Calculated properties

Within r2SCAN+rVV10 shifted to the HSE06 gap, KNaThCl6 in P-31c is found to have a long-wavelength refractive index of 1.62, an ion-clamped dielectric constant of 2.63, a n at 589 nm of 1.64, a long-wavelength Δn of 0.012, a Δn(589 nm) of 0.013 and an Abbe number (νd) of 46.